Computed values

InAl3P3As (P3m1, no. 156), on the lattice of GaAl3P3As by GGA-PBEsol => calculated direct gap Eg,dir 1.658 eV
TlCdInCl6 (P312, no. 149) by optB88-vdW (remark: doubtful: it relaxed to a cell whose proportions differ from the given one's by over 8%) => calculated direct gap Eg,dir 2.861 eV